Computed values

We ran r²SCAN on Pd6Cd in R-3 and found that its density is 11.43 g/cm³, its mean NN distance is 2.689 Å, its a-axis lattice constant is 11.74 Å, its c-axis lattice parameter is 2.740 Å and its ⟨d⟩ from the Cd site to its 8 NNs is 2.765 Å.
When PtIr2Si2 in P-3m1 is calculated with GGA-PBEsol, the density is 14.66 g/cm³, the mean NN distance is 2.416 Å, the a-axis lattice constant is 4.000 Å and the ⟨d⟩ from the Pt site to its 6 NNs is 2.566 Å.
We ran r²SCAN on Fe6ZnGe in P4/mmm and found that its density is 8.169 g/cm³, its mean NN distance is 2.568 Å, its a-axis lattice constant is 3.640 Å, its c-axis lattice parameter is 7.258 Å and its ⟨d⟩ from the Zn site to its 12 NNs is 2.569 Å.
We ran r²SCAN on VNi2Si3 in Ibam and found that its density is 5.274 g/cm³, its mean NN distance is 2.335 Å, its a-axis lattice constant is 5.399 Å, its unit-cell parameter b is 11.05 Å and its c-axis lattice parameter is 5.332 Å.
When CrW2CN2 in I4/mmm is calculated with GGA-PBEsol, the density is 13.21 g/cm³, the mean NN distance is 2.074 Å, the a-axis lattice constant is 2.824 Å, the c-axis lattice parameter is 14.50 Å and the ⟨d⟩ from the W site to its 6 NNs is 2.151 Å.
When LiHfRhPb in F-43m is calculated with HSE, the density is 12.13 g/cm³, the mean NN distance is 2.804 Å, the a-axis lattice constant is 6.474 Å and the ⟨d⟩ from the Hf site to its 8 NNs is 2.804 Å.
We ran r²SCAN on ZrNb4 in C2/m and found that its density is 8.132 g/cm³, its mean NN distance is 2.854 Å, its a-axis lattice constant is 13.96 Å, its unit-cell parameter b is 4.657 Å, its c-axis lattice parameter is 2.933 Å and its ∠(a, c) of the conventional cell is 97.69 °.
We ran r²SCAN on ZnMn4Se2Te3 in I-4m2 and found that its density is 4.745 g/cm³, its mean NN distance is 2.620 Å, its a-axis lattice constant is 4.345 Å, its c-axis lattice parameter is 30.62 Å and its ⟨d⟩ from the Zn site to its 4 NNs is 2.654 Å.
When ScAlO3 (perovskite, Pnma) is measured, the density is 4.28 g/cm³. We ran HSE on ScAlO3 in R-3c and found that its density is 4.229 g/cm³, its mean NN distance is 1.911 Å, its a-axis lattice constant is 5.118 Å, its c-axis lattice parameter is 12.46 Å and its ⟨d⟩ from the Sc site to its 12 NNs is 2.581 Å.
When MoCu8 in I4/mmm is calculated with GGA-PBEsol, the density is 9.382 g/cm³, the mean NN distance is 2.457 Å, the a-axis lattice constant is 9.092 Å, the c-axis lattice parameter is 2.588 Å and the ⟨d⟩ from the Cu site to its 12 NNs is 2.593 Å.
We ran r²SCAN on TaIrO4 in Pmn21 and found that its density is 10.59 g/cm³, its mean NN distance is 1.962 Å, its a-axis lattice constant is 3.131 Å, its unit-cell parameter b is 9.451 Å, its c-axis lattice parameter is 4.633 Å and its ⟨d⟩ from the Ir site to its 6 NNs is 2.047 Å.
When Cr4FeAl5 in P4/mmm is calculated with GGA-PBEsol, the density is 5.037 g/cm³, the mean NN distance is 2.564 Å, the a-axis lattice constant is 2.983 Å, the c-axis lattice parameter is 14.77 Å and the ⟨d⟩ from the Cr site to its 12 NNs is 2.720 Å.